Calculated properties

compound & space group & system & functional & remark & result \\
\hline
ZnIr$_2$Cr(110) surface & P4/mmm, no. 123 & 9.6 Å thick layer & DFT (r2SCAN) & - & electronic density of states near the Fermi level (within about 0.2 eV) 0.667 states/eV per atom \\
Al$_3$RhIr$_2$Zr$_3$(10$\bar{1}$0) surface & P$\bar{6}$2m, no. 189 & 18.3 Å thick layer & DFT-LDA & - & electronic density of states near the Fermi level (within about 0.2 eV) 0.664 states/eV per atom \\
CuAg & P4/mmm, no. 123 & - & mBEEF & - & electronic density of states near the Fermi level (within about 0.2 eV) 0.273 states/eV per atom \\
SnAlZn$_2$Ba(100) surface & I4mm, no. 107 & 9.2 Å thick layer & rMS-RPBEl & - & electronic density of states near the Fermi level (within about 0.2 eV) 0.434 states/eV per atom \\
AlInAg$_2$Sc$_4$(10$\bar{1}$0) surface & R$\bar{3}$m, no. 166 & 7.0 Å thick layer & DFT (PBEsol) & - & electronic density of states near the Fermi level (within about 0.2 eV) 1.027 states/eV per atom \\
Ir3Ge & I4/mcm & (101) surface, 4.4 Å film & DFT (r2SCAN) & - & electronic density of states near the Fermi level (within about 0.2 eV) 0.924 states/eV per atom \\
Sn$_2$Rh$_2$Sr(101) surface & I4/mmm, no. 139 & 8.2 Å thick layer & r2SCAN+SOC & - & electronic density of states near the Fermi level (within about 0.2 eV) 0.475 states/eV per atom \\
MnPtCu2 & I4/mmm & (100) surface, 5.5 Å film & DFT (PBEsol) & - & electronic density of states near the Fermi level (within about 0.2 eV) 0.574 states/eV per atom; spin polarization near E$_F$ -24.98 %; largest atomic spin magnetic moment 4.075 Bohr magnetons \\
Ni$_4$TiMg$_3$(110) surface & P4/mmm, no. 123 & 4.2 Å thick layer & DFT (r2SCAN) & - & electronic density of states near the Fermi level (within about 0.2 eV) 0.773 states/eV per atom \\
AgRhTe$_4$ & P2/m, no. 10 & - & r2SCAN+SOC & - & electronic density of states near the Fermi level (within about 0.2 eV) 0.340 states/eV per atom \\
Fe5Al4Si & P4/mmm & - & LDA+SOC & - & electronic density of states near the Fermi level (within about 0.2 eV) 1.081 states/eV per atom; largest atomic spin magnetic moment 0.694 Bohr magnetons; maximum absolute local orbital moment 0.039 Bohr magnetons \\
SnAs & - & slab cut parallel to the (100) plane, roughly 8 Å in thickness, outermost Sn sites occupied by In & DFT (r2SCAN) & doubtful & electronic density of states near the Fermi level (within about 0.2 eV) 0.336 states/eV per atom \\
NiCoLa$_2$O$_6$ & R$\bar{3}$, no. 148 & - & DFT (PBEsol) & - & electronic density of states near the Fermi level (within about 0.2 eV) 0.638 states/eV per atom; largest atomic spin magnetic moment 0.923 Bohr magnetons \\
Pt$_2$ScLaGe$_2$(10$\bar{1}$0) surface & P$\bar{3}$m1, no. 164 & 11.3 Å thick layer & DFT (PBEsol) & - & electronic density of states near the Fermi level (within about 0.2 eV) 0.639 states/eV per atom \\
rutile VO$_2$(110) surface & - & 9.6 Å thick layer & DFT (PBEsol) & - & electronic density of states near the Fermi level (within about 0.2 eV) 0.384 states/eV per atom; spin polarization near E$_F$ 79.04 %; largest atomic spin magnetic moment 1.267 Bohr magnetons \\
In$_2$Ag$_2$Au$_3$(001) surface & C2/m, no. 12 & 13.2 Å thick layer & DFT-LDA & - & electronic density of states near the Fermi level (within about 0.2 eV) 0.303 states/eV per atom \\
RhLaP(110) surface & I4$_1$md, no. 109 & 4.3 Å thick layer & DFT (PBEsol) & - & electronic density of states near the Fermi level (within about 0.2 eV) 0.648 states/eV per atom \\
NiIrY$_2$(010) surface & Amm2, no. 38 & 7.7 Å thick layer & DFT (r2SCAN) & - & electronic density of states near the Fermi level (within about 0.2 eV) 0.641 states/eV per atom \\
VCu2 & P6/mmm & (10-10) surface, 14.3 Å film & hybrid DFT (HSE06) & - & electronic density of states near the Fermi level (within about 0.2 eV) 0.373 states/eV per atom \\
Hf5C4N & I4/m & (110) surface, 10.3 Å film & DFT (PBEsol) & - & electronic density of states near the Fermi level (within about 0.2 eV) 0.161 states/eV per atom \\
Pd$_2$Ca$_6$Ge & P$\bar{6}$2m, no. 189 & - & DFT (PBEsol) & - & electronic density of states near the Fermi level (within about 0.2 eV) 0.666 states/eV per atom; Voigt–Reuss–Hill shear modulus 15.91 GPa; aggregate Young's modulus Y (VRH) 42.20 GPa; second-order elastic constant C$_{11}$ 56.06 GPa; second-order elastic constant C$_{12}$ 35.43 GPa; second-order elastic constant C$_{13}$ 30.42 GPa \\
AlYMg & P6$_3$/mmc, no. 194 & - & DFT-LDA & - & electronic density of states near the Fermi level (within about 0.2 eV) 0.340 states/eV per atom \\
AlCuNiTi(110) surface & F$\bar{4}$3m, no. 216 & 4.2 Å thick layer & DFT (r2SCAN) & - & electronic density of states near the Fermi level (within about 0.2 eV) 0.573 states/eV per atom \\
Pt$_4$Ti & - & slab cut parallel to the (001) plane, thickness: approx. 14 Å, indexing: ordered cell, substitution: Ni for outermost Pt & hybrid DFT (HSE06) & - & electronic density of states near the Fermi level (within about 0.2 eV) 0.496 states/eV per atom \\
MoGeSi(100) surface & P4/nmm, no. 129 & 13.6 Å thick layer & DFT (PBEsol) & - & electronic density of states near the Fermi level (within about 0.2 eV) 0.276 states/eV per atom \\
RuTa$_8$(110) surface & I4/mmm, no. 139 & 13.8 Å thick layer & DFT (r2SCAN) & - & electronic density of states near the Fermi level (within about 0.2 eV) 0.943 states/eV per atom \\
PdNbTa(100) surface & P4/nmm, no. 129 & 8.2 Å thick layer & DFT (r2SCAN) & - & electronic density of states near the Fermi level (within about 0.2 eV) 0.870 states/eV per atom \\
Pd$_2$Sc$_2$Ca & P4/mbm, no. 127 & - & DFT (r2SCAN) & doubtful & electronic density of states near the Fermi level (within about 0.2 eV) 0.709 states/eV per atom \\
Pd$_4$Sr$_2$As$_3$(100) surface & I$\bar{4}$m2, no. 119 & 4.3 Å thick layer & r2SCAN+D3(BJ)-ATM & doubtful & electronic density of states near the Fermi level (within about 0.2 eV) 0.677 states/eV per atom \\
W$_8$V & I4/mmm, no. 139 & - & DFT (PBEsol) & - & electronic density of states near the Fermi level (within about 0.2 eV) 0.426 states/eV per atom; Voigt–Reuss–Hill shear modulus 148.4 GPa; aggregate Young's modulus Y (VRH) 383.8 GPa; second-order elastic constant C$_{11}$ 530.0 GPa; second-order elastic constant C$_{12}$ 200.4 GPa; second-order elastic constant C$_{13}$ 198.2 GPa \\
TiNbNi & Ima2 & (010) surface, 6.1 Å film & DFT (PBEsol) & - & electronic density of states near the Fermi level (within about 0.2 eV) 1.194 states/eV per atom \\
Sc2Co2Zn & - & (100) film, about 10 Å thick (on the ordered crystal's own axes), with Fe for the outermost Co & DFT (PBEsol) & - & electronic density of states near the Fermi level (within about 0.2 eV) 0.912 states/eV per atom; spin polarization near E$_F$ -28.67 %; largest atomic spin magnetic moment 1.623 Bohr magnetons \\